Calculated properties

Y₂Pd₃AuSi₄ (No. 115) / DFT-r2SCAN / volume 17 Å³ per atom